Simulation summary

an isolated pair of neutral Mo and Tl atoms, lowest electronic state found, positive if the Tl end is positive by scalar-relativistic r2SCAN => dipole moment at R = 2.6 Å -0.79 D
silicon-I, N–Sn complex (N_Si–Sn_Si), charge 0, spin 1/2, about C3v symmetry, nucleus: Si with 4 Si at 2.35 to 2.37 Å, 7.63 Å from the atom with the most spin, mean of 3 alike by PBEsol on HSE06 geometries => net spin within the atom's Voronoi cell 0.007 electrons
bare W(110), reaction Hf(NMe2)4 → Hf(NMe2)3* + NMe2* (Hf(NMe2)4 = tetrakis(dimethylamido)hafnium) at a full inhibitor layer of p-toluidine (bound by toluidine → C7H8N* + ½ H2; 2.0 per nm²), 1.48 nm² cell by r2SCAN+rVV10 (remark: an unconfirmed saddle; the inhibitors move aside, over an unknown barrier) => net Bader charge of the reacting W atom at the TS 0.30 e, net Bader charge of the reacting Hf atom at the TS 2.43 e, net Bader charge of the reacting N atom at the TS -1.18 e
gas-phase dissociation GeCl2(NEtMe)⁺ → GeCl(NEtMe) + Cl⁺ by ωB97M-V//ωB97X-D3(BJ) (remark: not checked against measurements; the ion is at best metastable) => dissociation energy at 0 K 7.64 eV
electron-impact dissociative attachment of SiFCl2Br gas forming SiCl2Br and F⁻ by r2SCAN-D4//ωB97X-D3(BJ) (remark: not checked against measurements) => 0 K thermochemical threshold energy 3.07 eV
amorphous SiO2 with 4.1 OH per nm², reaction O-H* + HfCl4 → O-HfCl3* + HCl at a full inhibitor layer of butyl(dimethylamino)dimethylsilane (bound by SiMe2(nBu)(NMe2) + H* → SiC6H15* + C2H7N; 2.1 per nm²), 1.45 nm² cell by HSE06-D3(BJ)//r2SCAN+rVV10 (remark: not checked against measurements; an unconfirmed saddle; one patch of a glass that a learned potential made; the slab has a lower form) => apparent barrier (transition state vs. separated reactants) -0.01 eV, reaction barrier from the adsorbed state 0.93 eV, ΔE_TS, inhibited minus uninhibited surface, each at its best site 0.73 eV
non-crystalline Si3N4 with 4.3 surface NH2 and 4.3 surface NH per square nanometer, reaction [C5HF6O2]* + MoCl5 → Cl* + [C5HF6O2]MoCl4 at a full inhibitor layer of hexafluoroacetylacetone (enol) (bound by Hhfac + NH2* → C5HO2F6* + NH3; 1.7 per nm²), in-plane cell area 1.16 nm², pressure of the gas 10 Pa by transition-state theory on r2SCAN+rVV10 (remark: not checked against measurements; a higher saddle may lie on the way; its edge-sharing tetrahedra may be unusually reactive; one patch of a glass that a learned potential made; the slab has a lower form; with estimated vibrations) => log10 of the prefactor of the reaction from the adsorbed state in s⁻¹ at 400 °C 11.5, log10 of the forward rate constant from the adsorbed state (s⁻¹) at 400 °C -6.2
free-standing ZrO2 slab (parent phase: monoclinic P21/c, orientation: (-101), cation layers: 8), double-sided HCl adsorption, 3 per side per 35 Å² cell by r2SCAN+rVV10 (remark: not checked against measurements; sensitive to the arrangement of H) => size of the vacuum-level shift from one face to the other 0.01 eV, ionization energy shift with respect to the bare film (referenced to the bulk band edge, average of both faces) 1.82 eV